First-principles data

Compound & Space group & Method & Result \\
\hline
tetragonal Ti$_2$Mn & #139 & DFT (r2SCAN) & ρλ product 14.0 10⁻¹⁶ Ω m²; ρλ figure of merit along the optimum axis 13.2 10⁻¹⁶ Ω m²; resistivity–mean free path product along the least favorable axis 15.7 10⁻¹⁶ Ω m²; spin polarization of the current (negative for minority spin) 50 % \\
orthorhombic TiNbB$_4$ & #71 & DFT (r2SCAN) & modulus of rigidity 247 GPa; Young's modulus of elasticity 572 GPa \\
SrSnTeO6 & P312 & DFT (r2SCAN) & low-frequency dielectric constant 8.7 \\
Heusler ScAu$_2$Al & - & DFT (PBEsol) & mass density 11.22 g cm⁻³; decomposition energy (negative if stable) 1 meV atom⁻¹; DOS(E$_F$) 0.46 per eV per atom \\